Within HSE06+D3(BJ), Sn5SiP6 (Cm) (remark: doubtful: it includes the strain energy of another functional's geometry) is found to have an alloy formation enthalpy from the R3m parent compounds SiP and SnP of 20.19 meV/atom.